Al4HfTiO10 (Amm2, no. 38)
functional: r2SCAN
remark: doubtful: the cell and its end members may not have kept one structure
energy of mixing from Al2TiO5 and Al2HfO5 in the Cmcm structure: 3.019 meV/atom